crystal; symmetry; theory; remark; result
NbMoO2F4; I4/m; r²SCAN+U; -; "maximum local magnetic moment 1.63 μB; saturation magnetization 0.00 T; E(lowest non-FM order) − E(FM) -29 meV per magnetic atom"
orthorhombic Ni₄Nb₂O₉; Pbcn, #60; r²SCAN+U; the magnetic order is undecided; "maximum local magnetic moment 1.67 μB; saturation magnetization 0.00 T; E(lowest non-FM order) − E(FM) -15 meV per magnetic atom"
ytterbium orthovanadate; Cmcm, #63; r2SCAN; -; maximum local magnetic moment 0.94 μB
Na₂Co₅O₁₀; P1̄, #2; r²SCAN+U; -; "maximum local magnetic moment 1.05 μB; saturation magnetization 0.00 T; E(lowest non-FM order) − E(FM) -17 meV per magnetic atom"
YNi₂Ga₂; I4/mmm, #139; r2SCAN; -; "maximum local magnetic moment 0.35 μB; saturation magnetization 0.00 T; magnitude of the spin polarisation of the Fermi-level density of states 0.0 %; E(lowest non-FM order) − E(FM) -2.6 meV per magnetic atom"
LiMnF₄; P2₁/c, #14; PBE; -; "maximum local magnetic moment 3.12 μB; saturation magnetization 0.00 T; E(lowest non-FM order) − E(FM) -6 meV per magnetic atom"
Mn₇CrO₁₂; C2/c, #15; r²SCAN+U; the magnetic order is undecided; "maximum local magnetic moment 3.44 μB; saturation magnetization 1.72 T; E(lowest non-FM order) − E(FM) 1 meV per magnetic atom"
Li₂Mn₃F₁₂; P312, #149; r²SCAN+U; the magnetic order is undecided; "maximum local magnetic moment 4.11 μB; saturation magnetization 0.70 T; E(lowest non-FM order) − E(FM) 0.0 meV per magnetic atom"
Eu₂Ta₅O₉; P4/mmm, #123; r2SCAN; the magnetic order is undecided; "maximum local magnetic moment 6.82 μB; saturation magnetization 0.79 T; magnitude of the spin polarisation of the Fermi-level density of states 7 %; E(lowest non-FM order) − E(FM) 2 meV per magnetic atom"
Rb₃GdCl₆; P2₁/c, #14; r²SCAN+rVV10; the magnetic order is undecided; "maximum local magnetic moment 6.94 μB; saturation magnetization 0.24 T; E(lowest non-FM order) − E(FM) 0.0 meV per magnetic atom"
Na2MnReO6; P-1; r2SCAN; -; "maximum local magnetic moment 3.30 μB; saturation magnetization 0.00 T; magnitude of the spin polarisation of the Fermi-level density of states 0.0 %; E(lowest non-FM order) − E(FM) -26 meV per magnetic atom"
Cs2NaPbCl6; Fm-3m; r²SCAN+rVV10; the magnetic order is undecided; "maximum local magnetic moment 0.16 μB; saturation magnetization 0.00 T; magnitude of the spin polarisation of the Fermi-level density of states 0.0 %; E(lowest non-FM order) − E(FM) -2.4 meV per magnetic atom"